Calculated properties

(110)-oriented NiPtFe2 surface in #47, film thickness 6.4 Å | EAM (force field) | surface energy σ 2.13 J/m2
Ga2Al3P3As2 in #8 | PBE+D3(BJ) (remark: doubtful: it includes the strain energy of another functional's geometry) | formation energy -0.44 eV/atom
(110)-oriented ordered Hf0.5Zr0.5C surface in #123, film thickness 9.4 Å | PBEsol (remark: doubtful: it includes the strain energy of another functional's geometry) | surface energy σ 1.93 J/m2
Ga3Ti2Hf3 in #193, neutral titanium on the gallium site, 32 atoms per supercell | LDA (remark: doubtful: the average over energy may be far from the value at the Fermi level itself, and can even change the other way) | near-Fermi-level density of states (DOS, window half-width ≈ 0.4 eV) 0.922 states/eV per atom
(111)-oriented L12 FePd3 surface in #221, film thickness 8.8 Å | r2SCAN | work function 4.94 eV
(001)-oriented alpha-MoSi2 surface in #139, film thickness 15.6 Å | PBEsol | near-Fermi-level density of states (DOS, window half-width ≈ 0.2 eV) 0.261 states/eV per atom
Cs2Rb2Cl3Br in Pmm2, neutral Rb interstitial, under +0.8% of biaxial strain in the (100) plane ({110} on the underlying tetragonal axes), 32-atom cell | HSE06 (remark: doubtful) | total spin moment per cell 1 μB
Sn2RbKO3 in #166, indium at the tin position, substitution level 1/8 | PET-OMat-S (machine-learned potential) | substitutional energy 0.85 eV
(100)-oriented Pd4Co3 surface in #12, film thickness 15.7 Å | PBEsol | work function 4.69 eV
fcc K | PBEsol | near-Fermi-level density of states (DOS, window half-width ≈ 0.4 eV) 0.754 states/eV per atom
(100)-oriented Sn2CaMg2S5 surface in #139, film thickness 8.0 Å | PW91 (remark: doubtful: it includes the strain energy of another functional's geometry) | surface energy σ 0.45 J/m2
ordered InSe0.5S0.5 in #31 | PBEsol | lowest zone-center optical phonon frequency (negative if imaginary) 36.30 cm-1